First-principles data

Task: estimate the r2SCAN+DMFT at 600 K with a fixed double counting result for TiCrRuSi (titanium chromium ruthenium silicide) (F4̄3m) (double counting: fixed, bands: r2scan, kelvin: 600).
Answer: magnetic-ion contribution to the states at the poorer edge of the DMFT gap (0 if there is no gap or a wide band sets it) 0.00 %

Task: estimate the r2SCAN+rVV10 result for Mg₂Fe₂Se₅ (magnesium iron selenide) (Pca2₁).
Answer: mean atomic volume 19 Å³ per atom

Q: What does r2SCAN+rVV10 give for MnIrGe (P63/mmc)?
A: The ΔEf is -0.4 eV per atom.

Task: estimate the r2SCAN+U result for CuCo₂O₄ (copper cobaltite) (P2₁/c).
Answer: ΔEf -1.1 eV per atom